Calculated properties

r²SCAN+rVV10 predicts that C$_{7}$H$_{14}$ClN$_{10}$O$_{6}$Pr (P$\bar{1}$) has a mean Bader basin volume (Pr) of 17.0 Å³, a mean Bader basin volume (C) of 6.3 Å³, a mean Bader basin volume (O) of 15.1 Å³, a mean Bader basin volume (N) of 13.2 Å³, a mean Bader basin volume (H) of 4.1 Å³ and a mean Bader basin volume (Cl) of 31.0 Å³.